Simulation summary

With DD-PBE0 on HSE06 geometries, we obtain for an interstitial cobalt atom next to substitutional zinc (Co(i)–Zn(Si)) in diamond cubic Si (charge -1, spin 1, about C3v symmetry, nucleus: Si with 4 Si at 2.34 to 2.39 Å and 1 Co at 2.48 Å, 2.48 Å from the atom with the most spin, mean of 3 alike) (remark: the isotropic part lacks core polarization) a ²⁹Si isotropic hyperfine coupling constant of -3.45 MHz and an A_dip(²⁹Si) (A∥ = A_iso + 2A_dip) of -0.75 MHz.